Task: estimate the DFT-r2SCAN result for LiTcO4 (P-1).
Answer: mean atomic volume 14.2 Å3/atom